First-principles data

Crystal	Space group	System	Method	Remark	Result
orthorhombic CuAg2	Fmmm	-	r²SCAN+D3(BJ)+SOC	doubtful: the cells may differ in a second way, such as a distortion that only some of them made, so their differences needn't come from the stated change	density of states within about 0.4 eV of the Fermi level 0.261 states/eV per atom
rhombohedral Ni3AgAu2In6	R-3	(0001) biaxial strain, ε∥ = +4.5%, ε⊥ = 0	r2SCAN	-	density of states within about 0.4 eV of the Fermi level 0.473 states/eV per atom; energy relative to the unstrained cell 43.25 meV/atom; mean in-plane stress, positive in tension 6.864 GPa